DFT results

[HSE06 hybrid DFT] VSnS4(110) surface in Imma, no. 74, 4.9 Å slab (remark: doubtful: it includes the strain energy of another functional's geometry): surface formation energy = 0.23 J/m2
[HSE06 hybrid DFT] ScZrIn(10-10) surface in P63/mmc, no. 194, 4.3 Å slab (remark: doubtful: it includes the strain energy of another functional's geometry): surface formation energy = 1.47 J/m2
[HISS] Y8ZnAl2(100) surface in C2/m, no. 12, 8.8 Å slab (remark: doubtful: it includes the strain energy of another functional's geometry): surface formation energy = 1.25 J/m2
[r2SCAN meta-GGA] Ca4Mg(110) surface in P-421c, no. 114, 14.9 Å slab: surface formation energy = 0.45 J/m2
[r2SCAN meta-GGA] HfZrMo(100) surface in I4mm, no. 107, 6.7 Å slab (remark: doubtful: the cells may differ in a second way, such as a distortion that only some of them made, so their differences needn't come from the stated change): surface formation energy = 2.08 J/m2
[PET-OMat-S (machine-learned potential)] Ga2PSb(11-20) surface in P3m1, no. 156, 4.1 Å slab: surface formation energy = 0.34 J/m2
[r2SCAN+SOC] CaAgGe2 in Pnma, (001) surface, 11.1 Å film (remark: doubtful: it includes the strain energy of another functional's geometry): surface formation energy = 0.46 J/m2
[DFT-LDA] CdHg4S5(010) surface in Cm, no. 8, 8.3 Å slab (remark: doubtful: it includes the strain energy of another functional's geometry): surface formation energy = 0.44 J/m2
[HSE12] MgAgF4 in P21/c, (001) surface, 8.1 Å film (remark: doubtful: it includes the strain energy of another functional's geometry): surface formation energy = 0.45 J/m2
[r2SCAN meta-GGA] RhPt2Ge4(010) surface in C2/m, no. 12, 5.0 Å slab: surface formation energy = 1.29 J/m2
[vdW-DF-C09] Pd2Au2Ag3(001) surface in C2/m, no. 12, 12.5 Å slab (remark: doubtful: it includes the strain energy of another functional's geometry): surface formation energy = 1.70 J/m2
[r2SCAN meta-GGA] YMn2Si(11-20) surface in R3m, no. 160, 5.8 Å slab (remark: doubtful: it includes the strain energy of another functional's geometry): surface formation energy = 1.51 J/m2
[r2SCAN+SOC] V2Ru2Ga(001) surface in Cmcm, no. 63, 8.3 Å slab: surface formation energy = 2.50 J/m2
[DFT (PBEsol)] In2Ga2S5Se in C2, (100) surface, 13.9 Å film (remark: doubtful: the cells may differ in a second way, such as a distortion that only some of them made, so their differences needn't come from the stated change): surface formation energy = 0.29 J/m2
[r2SCAN meta-GGA] Ir8In(110) surface in I4/mmm, no. 139, 11.6 Å slab: surface formation energy = 3.11 J/m2
[HSE06 hybrid DFT] CaCuBi(10-10) surface in P63mc, no. 186, 8.0 Å slab (remark: doubtful: it includes the strain energy of another functional's geometry): surface formation energy = 0.89 J/m2